Calculated properties

amorphous SiO2 with 4.1 OH per nm², MoO2Cl2 adsorbed on a full inhibitor layer of (dimethylamino)trimethylsilane (bound by SiMe3(NMe2) + H* → SiC3H9* + C2H7N; 2.8 per nm²), 1.45 nm² cell, gas at 10 Pa; transition-state theory on r2SCAN+rVV10 (remark: not checked against measurements; one patch of a glass that a learned potential made; the slab has a lower form; with estimated vibrations); log10 θeq of the intact molecule at 400 °C, neglecting reactions: -10.0
non-crystalline InGaZnO4, O atom (bonded to 2 Ga and 1 Zn; 3.31 Å from the defect) at interstitial H (charge +1; as a hydroxyl; nearest metals Ga at 2.4 Å, Ga at 2.5 Å, In at 2.5 Å, In at 2.6 Å and Zn at 3.3 Å); HSE06 on r2SCAN geometries (remark: such values missed their lab check; a learned potential made the glass); nuclear quadrupole coupling constant C_Q of ¹⁷O: 5.83 MHz
HBr-dosed m-HfO2(-111), initially clean, at an uptake of 5.3 HBr nm⁻², 1.31 nm² surface cell; HSE06//r2SCAN+rVV10 (remark: a rebuilt layer, which a real surface needn't reach); vacuum-referenced valence-band maximum (VBM) of the slab: -7.70 eV; slab EC relative to the vacuum level: -3.38 eV
Si-I, Nb substitutional, global-minimum configuration found for each charge state; DFT (r2SCAN); relaxation volume in charge state -1 with the Fermi level at the valence band maximum: 9.4 Å^3; ΔV_rel (q = -1, EF = EC): 12.2 Å^3; dE_f/dε_∥ ((001) biaxial strain, tension positive, charge state -1, EF = E_VBM): -72 meV/%; first derivative of the defect formation energy with respect to tensile strain, [110] uniaxial stress, q = -1, Fermi level pinned at the top of the valence band: -34 meV/%
EBCHDRu/CH3OH thermal ALD process for Ru on Ru(10-15), doses: 10 Pa for 2 s then 100 Pa for 10 s, with 5 s purges, PhEt: ethylbenzene, chd: 1,3-cyclohexadiene; a mean-field microkinetic model on RPBE//rev-vdW-DF2 (worse than guessing on published processes) (remark: this model missed its lab check; every site acts as a step edge in the model; the precursor already loosens a ligand as it lands; the model has no sink for the precursor's carbon, so any that stays limits growth; no sign that the precursor is stable); ALD process window, max. temperature (50–400 °C scanned): 200 °C